Simulation summary

1. Ca2Sn3Al (Cm): r2SCAN meta-GGA mean distance from the Sn site to its 10 nearest neighbours 3.302 Å
2. La2AgSn3 (Cm): r2SCAN meta-GGA mean distance from the Sn site to its 10 nearest neighbours 3.314 Å